| Compound | Symmetry | System | Method | Remark | Result |
|---|---|---|---|---|---|
| hexagonal BN | - | P_i | DD-RSH-CAM | - | nearest-neighbour P–N distance, charge state +3 1.81 Å; nearest-neighbour P–N distance, charge state +2 1.84 Å; nearest-neighbour P–N distance, charge state +1 1.85 Å; nearest-neighbour P–N distance, charge state 0 1.88 Å; nearest-neighbour P–N distance, charge state -1 1.87 Å; nearest-neighbour P–B distance, charge state -2 1.96 Å |
| 4H-SiC | P63mc | V_C–As_Si center, hk configuration, Si(h) and C(k) sites, total magnetic moment 1 μ_B for q = 0 and 0 μ_B for q = -1 | HSE06 + one-dimensional multiphonon theory | depends on where the coupling is taken; such values missed their lab check badly, and real capture can be far faster | electron capture cross section by direct multiphonon emission at 300 K for the defect in charge state 0 1.3e-15 cm²; electron capture cross section by direct multiphonon emission at 150 K for the defect in charge state 0 1.6e-15 cm²; electron capture cross section by direct multiphonon emission at 450 K for the defect in charge state 0 1.1e-15 cm²; direct multiphonon electron capture coefficient at 300 K for the defect in charge state 0 2.5e-08 cm³/s; Eσ for electron capture near 300 K, initial charge state q = 0 -0.01 eV |
| Al adatom on free-standing graphene with a tetravacancy (one C and its three nearest neighbours removed) | - | at the relaxed adatom position | r2SCAN+rVV10 | - | net atomic charge of Al from Bader analysis 0.83 e; m_Hirshfeld(Al) 0.00 μB; net magnetic moment (spin) 0 μB; shortest Al-C distance 2.35 Å |
| supported In_6 cluster on bare TiN(100) | - | lowest-energy 3D or upright configuration | r2SCAN+rVV10 | - | min. d(In–In), intracluster 2.96 Å; shortest bond length to surface N 2.37 Å; net atomic charge summed over the cluster, Bader method 0.04 e; total Hirshfeld spin moment of the cluster 0.0 μB; adhesion energy relative to the free cluster frozen in its supported geometry (positive = bound) 6.35 eV |
| gas-phase reaction AlH2(CH3CH(CH3)O) → AlH2(CH3) + CH3CHO | - | - | PBE0-D3(BJ) | the same calculation in ωB97M-V missed its lab check on main-group barriers; the saddle lies below the separated products | enthalpy of activation at 298 K for a single step 150.0 kJ/mol; entropy of activation at 298 K and 1 bar for a single step -5 J/(mol K) |
| Si | - | H_i–Ge_Si center, charge 0, spin 1/2, about C3v symmetry, nucleus: Si with 4 Si at 2.36 Å, 4.46 Å from the atom with the most spin, mean of 3 alike | HSE06 | this charge is never the stable one; probably depends on the cell's size; the isotropic part lacks core polarization | eigenvalue of A(²⁹Si) closest to zero -8.37 MHz; intermediate-magnitude principal value of the ²⁹Si hyperfine tensor -8.49 MHz; largest-magnitude principal value of the ²⁹Si hyperfine tensor -9.20 MHz |
| reaction Ni(cyclo[CCHCHCHCH])(CH2CHCH2)* → Ni(CH2CHCH2)* + cyclo[CCHCHCHCH]* on Ni/Si-terminated NiSi(111) | - | - | r2SCAN+rVV10//rev-vdW-DF2 | this method puts whole depositions too far uphill | reaction energy for separately adsorbed reactants and products -0.80 eV |
| cubic (zinc blende) Al0.67Sc0.33N with 4.17% cation substitution by Be and 4.17% anion substitution by O | - | zero stress, one Al30Sc16Be2N46O2 special quasirandom structure (SQS) | r2SCAN+rVV10 | not checked against measurements | lattice constant a 4.519 Å |
| initially bare Si0.5Ge0.5(100), with buckled dimers (p(2×2)), after adsorbing 1.6 Br per nm² | - | reaction 1/2 Br2(g) → Br(surface), 1.23 nm² slab cell | HSE06//r2SCAN+rVV10 | r2SCAN+rVV10 missed its lab check on metals; one random arrangement of the alloy | average ΔE of reaction over the coverage range from zero to the present coverage -2.01 eV |
| fluorite-type ScH2 | Fm-3m | geometry optimized at the r²SCAN level | r2SCAN + Boltzmann transport with a constant relaxation time | this method missed its lab check on Hall coefficients for a constant mean free path | ordinary RH (295 K, B → 0) 0.089 ×10⁻¹⁰ m³/C |
| wurtzite Al0.67Sc0.33N with La on 8.33% of the cation sites | - | (0001) film at +3% biaxial strain, one quasi-random Al28Sc16La4N48 cell, single domain | r2SCAN+rVV10 | - | piezoelectric tensor component e33 at fixed internal coordinates -0.35 C/m2; ion-relaxation contribution to e33 3.63 C/m2; clamped-ion component C33 of the elastic tensor 322 GPa |
| gas-phase reaction BiPhCl2 → BiCl2 + Ph | - | - | ωB97M-V//PBE0-D3(BJ) | not checked against measurements | bond dissociation enthalpy at 298 K 243.7 kJ/mol; ΔGr at 298 K and 1 bar 191 kJ/mol; ΔGr at 500 K and 1 bar 153 kJ/mol; ΔGr at 700 K and 1 bar 116 kJ/mol |
| a single Mo adatom on W(110) with Si in a quarter of its top layer | - | - | RPBE | not checked against measurements; the added element's arrangement is assumed | adatom migration barrier for hopping in the most favourable direction 1.120 eV; surface exchange barrier 0.557 eV |
| Nb | Im-3m | unsupported nanowire of diameter 0.99 nm with its axis along [111], made, periodic cell containing 12 atoms | RPBE on rescaled r2SCAN geometries | the relaxation wasn't fully converged; functionals differ widely on its moments | N(EF) 1.67 states/(eV atom) |
| amorphous InGaZnO_x (In/Ga/Zn molar ratio 10/1/1) | - | In atom (bonded to 6 O; to 5 O without the defect; 1.65 Å from the defect) at an O vacancy (charge +2; the missing O was bonded to 3 In; nearest metals In at 1.7 Å, In at 2.3 Å, In at 2.4 Å, In at 3.1 Å and In at 3.3 Å) | HSE06 on r2SCAN geometries | such values missed their lab check, which had only other elements; a learned potential made the glass; includes a lasting rearrangement of the glass | C_Q(¹¹⁵In) 277 MHz |
| the Ru vacancy on Al/Ru-terminated CsCl-type RuAl(211) | - | ideal cut | PBEsol | not checked against measurements; this ideal face wouldn't be stable in equilibrium; uses lower magnetic states in which it wasn't relaxed | E_f^eff at 300 °C (relative to stoichiometric bulk) -0.52 eV |